monoclinic Rb<sub>2</sub>KYF<sub>6</sub>
functional: HSE06 hybrid DFT
lattice constant a: 6.525 Å
lattice constant b: 6.699 Å
lattice constant c: 11.31 Å